Simulation summary

With HSE06 with spin-orbit coupling where it matters, at 300 K, we obtain for ordered Mg0.8Zn0.2O (space group Cmcm) an n-type DOS effective mass m_d* at the HSE06 level of 0.34 mₑ.

With HSE06 with spin-orbit coupling where it matters, at 300 K, we obtain for ilmenite-type ZnSnO3 an n-type DOS effective mass m_d* at the HSE06 level of 0.24 mₑ.

Calculations on rock-salt CaO (space group Fm-3m) with HSE06 with spin-orbit coupling where it matters, at 300 K yield an n-type DOS effective mass m_d* at the HSE06 level of 1.28 mₑ.

Calculations on inverse perovskite Ba3SiO (carriers: electrons) with HSE06 with spin-orbit coupling where it matters, at 300 K yield an n-type DOS effective mass m_d* at the HSE06 level of 0.40 mₑ.

Calculations on SrSi4O9 (space group P321) with HSE06 with spin-orbit coupling where it matters, at 300 K yield an n-type DOS effective mass m_d* at the HSE06 level of 0.52 mₑ.

Calculations on CaScAl3O7 (space group Cc) with HSE06 with spin-orbit coupling where it matters, at 300 K yield an n-type DOS effective mass m_d* at the HSE06 level of 0.49 mₑ.

Calculations on Sn6SiO8 (space group P63mc) with HSE06 with spin-orbit coupling where it matters, at 300 K yield an n-type DOS effective mass m_d* at the HSE06 level of 1.00 mₑ.